When a neutral Ga vacancy (site 1 of 3) in GaAlSb2 (Pm) (24-atom cell, from the pure elements) is calculated with DFT (LDA) (remark: doubtful), the E_f is 2.19 eV.
When MoRuAl4 (Cmmm) is calculated with vdW-DF-cx, the computed E_g is 0.00 eV.
When MoCrC2 (P-3m1) is calculated with DFT-PBEsol, the ΔH_f is -0.02 eV atom⁻¹.
When zirconia(010) (Pnma) (6.8 Å film) is calculated with DFT-PBE (remark: doubtful: it includes the strain energy of another functional's geometry), the surface energy γ is 1.31 J m-2. Experimentally, ZrO2 (monoclinic, P21/c) has a mean surface energy of 2.9 J/m² (surface enthalpy, hydrated surface, averaged over facets, calorimetry on nanoparticles).